Within optPBE-vdW, trigonal N4Sc2Ti3 (space group P-3m1) (biaxially strained by -1% in the (0001) plane) is found to have a DOS within ~0.2 eV of E_F of 0.476 states/eV per atom, a strain-induced change in total energy of 3.467 meV/atom and an average of the two in-plane principal stresses (tension taken as positive) of -4.644 GPa.

triclinic InS3SbSe (space group P1) was studied in mTASK, where its reciprocal of the direction-averaged inverse hole effective mass equals 1.389 m0.

Within r²SCAN-L, orthorhombic Au4HfScSi2 (space group Amm2) (biaxially strained by -1.6% in the (001) plane) is found to have a DOS within ~0.2 eV of E_F of 0.265 states/eV per atom.

Within GGA-PBEsol, monoclinic Co2Mg3Y2 (space group C2/m) (ε_biax = +4.5% in the (010) plane, all other strains zero) is found to have a DOS within ~0.2 eV of E_F of 0.822 states/eV per atom, a strain-induced change in total energy of 26.72 meV/atom and an average of the two in-plane principal stresses (tension taken as positive) of 4.277 GPa.

triclinic AgAu5In4Sb4 (space group P-1) (biaxially strained by +0.5% in the (100) plane) was studied in mBEEF, where its DOS within ~0.4 eV of E_F equals 0.375 states/eV per atom.

Within r²SCAN, tetragonal Fe5MnNi2 (space group P4_2/mmc) is found to have a formation energy from the elements of 0.0 eV atom⁻¹.

Within HISS, tetragonal Ni2Si2U (space group I4/mmm) is found to have a DOS within ~0.4 eV of E_F of 0.353 states/eV per atom and a highest spin magnetic moment among all atomic sites of 1.918 Bohr magnetons.

tetragonal NbNi (space group P4/mmm) (with the lattice vectors of NbPd) was studied in r²SCAN, where its magnetic moment equals 0.1 μB/atom.